First-principles data

## HfO2/SiO2 on Si0.75Ge0.25(001) strained to Si, Si vacancy with added 2 H (charge -1; spin moment 1 μB; 2.5 Å into the Si0.75Ge0.25 from the Si0.75Ge0.25/SiO2 interface at the channel's upper face; nearest its centre are H at 0.9 Å, H at 0.9 Å and Si at 2.3 Å) in a stack
PBEsol on HSE06 geometries results
remark: atoms' shifts narrowly missed their lab check; one small model of the interface; the alloy is an ordered stand-in
initial-state Ge 2p binding-energy shift caused by the defect (one atom 4.2 Å from the defect's centre): -0.32 eV
initial-state Si 2p binding-energy shift caused by the defect (one atom 4.3 Å from the defect's centre): -0.36 eV
initial-state Ge 2p binding-energy shift caused by the defect (one atom 4.3 Å from the defect's centre): -0.19 eV
initial-state Si 2p binding-energy shift caused by the defect (mean over 2 atoms 4.4 Å from the defect's centre): -0.35 eV

## H-occupied O vacancy in amorphous Sn-Zn oxide with Sn:Zn = 2:1, averaged over sites
DD-PBE0 + transition-state theory with r²SCAN prefactors results
remark: a learned potential made the glass; not checked against measurements
log10 of the lowest-barrier hop's rate per second (charge +1, H moves among the metals, at 100 °C): -13.2
log10 of the lowest-barrier hop's rate per second (charge +1, H moves among the metals, at 250 °C): -5.8
log10 of the lowest-barrier hop's rate per second (charge +1, H moves among the metals, at 400 °C): -1.7

## rutile titanium dioxide (space group P4₂/mnm), Al substituting for Ti neighboring F substituting for O (AlTi–FO), in the q = 0 charge state
DFT (r2SCAN) results
Bader charge of O (one atom 2.0 Å from the defect's centre): -1.29 e
Bader charge of O (mean over 2 atoms 2.1 Å from the defect's centre): -1.25 e
Bader charge of O (one atom 2.2 Å from the defect's centre): -1.27 e
Bader charge of Ti (one atom 2.5 Å from the defect's centre): 2.33 e
Bader charge of O (one atom 2.8 Å from the defect's centre): -1.28 e
Bader charge of Ti (one atom 2.9 Å from the defect's centre): 2.32 e

## Al8SbAs7 (space group F-43m), Re on Al's site, an ordered alloy, on the 16e site with 3 As + 1 Sb neighbours at a mean 2.49 Å
DD-RSH-CAM results
remark: spin-orbit coupling matters here, and is left out; less sure for a partly filled d or f shell
transition level above valence band (+1/0): 0.69 eV
transition level below conduction band (+1/0): 1.09 eV

## amorphous gallium zinc oxide with an atomic Ga:Zn ratio of 2:1, O atom (of a hydroxyl; neighbours Ga at 1.85 Å (which has 4 O), Ga at 1.87 Å (4 O); H at 1.053 Å; 1.05 Å from the defect) at interstitial H (charge +1; as a hydroxyl; nearest metals Ga at 2.2 Å, Ga at 2.4 Å, Ga at 2.6 Å, Ga at 3.1 Å and Zn at 3.3 Å)
HSE06 ΔSCF on r²SCAN geometries results
remark: a learned potential made the glass; without the cell's charged background, about 0.2 eV higher per unit of positive charge
core-level O 1s binding-energy shift (relative to its element's mean in the defect-free film): 1.18 eV

## gaseous RuH2Cl2
PBE0-D3(BJ)//ωB97X-D3(BJ) results
remark: the singlet is spin-contaminated, so the true gap may be twice this
energy of the singlet relative to the triplet: 32.4 kJ/mol

## reaction CH₃OH* → CH₃O* + H* on Ir(211) precovered with 1.6 hfac per nm², 1.82 nm² cell, hfac: hexafluoroacetylacetonate
r²SCAN+rVV10//rev-vdW-DF2 results
remark: the same calculation in rev-vdW-DF2 missed its lab check on clean surfaces' barriers; any barrier to entering the layer is left out
energy of the transition state relative to the gas-phase reactant: -0.78 eV

## monoclinic hafnia, Nb substituting for Hf neighboring interstitial F (Nb_{Hf}–Fᵢ), charge -1, spin 1/2, about C1 symmetry, nucleus: Nb with 7 O at 2.02 to 2.35 Å and 1 F at 2.50 Å, part of the defect and with the most spin
DD-PBE0 on HSE06 geometries results
remark: transition-metal guests' couplings missed their lab check; the orbital term is left out, and may be large
axial ⁹³Nb hyperfine coupling b (A∥ = a + 2b): -93.8 MHz

## wurtzite-type GaN with beryllium substituted on 4.17% and zirconium on 4.17% of the cation sites, 0 GPa, one Ga₄₄Be₂Zr₂N₄₈ quasirandom supercell, spatially uniform +P to −P switching through P6_3/mmc
HSE06 on r²SCAN+rVV10 geometries results
remark: not checked against measurements
switching barrier: 427.7 meV per formula unit

## amorphous oxide with a metal composition of In:Ga:Zn = 4:1:1, In atom (neighbours O at 2.07, 2.15, 2.18 and 2.19 Å; H at 1.82 Å; nearest metal Zn at 2.88 Å; 1.82 Å from the defect) at an O vacancy holding one H (charge -1; as H on metal; the missing O was bonded to 3 In; nearest metals In at 1.4 Å, In at 2.2 Å, In at 2.6 Å, In at 3.6 Å and Ga at 3.8 Å)
HSE06 on r²SCAN geometries results
remark: such values missed their lab check, which had only other elements; a learned potential made the glass; metals trap two of the electrons, and in HSE06 such forms are almost never as stable as charge +1; includes a lasting rearrangement of the glass
quadrupole coupling C_Q of ¹¹⁵In: 362 MHz
field-gradient asymmetry η: 0.31

## amorphous In-Ga oxide (In:Ga = 1:5), Ga atom (with a share of the trapped electrons; neighbours O at 1.91, 1.92 and 1.96 Å; nearest metal Ga at 2.48 Å; 1.51 Å from the defect) at an O vacancy (charge 0; the missing O was bonded to 3 Ga; nearest metals Ga at 1.5 Å, Ga at 1.5 Å, Ga at 3.4 Å, Ga at 3.7 Å and Ga at 3.7 Å)
LAK ΔSCF on r²SCAN geometries results
remark: not checked against measurements; a learned potential made the glass; includes a lasting rearrangement of the glass
core-level Ga 2p binding-energy shift (relative to its element's mean in the defect-free film): -0.47 eV

## amorphous indium zinc oxide with an atomic In:Zn ratio of 2:1, O atom (bonded to 2 In and 1 Zn; 2.98 Å from the defect) at an O vacancy holding one H (charge -1; as H on metal; the missing O was bonded to 4 In; nearest metals In at 1.7 Å, In at 2.4 Å, In at 2.5 Å, In at 2.5 Å and Zn at 2.8 Å)
DFT (r2SCAN) results
remark: such values missed their lab check; a learned potential made the glass; it may ionize in a larger cell; metals trap two of the electrons, and in HSE06 such forms are almost never as stable as charge +1; includes a lasting rearrangement of the glass
quadrupole coupling C_Q of ¹⁷O: 4.76 MHz
field-gradient asymmetry η: 0.81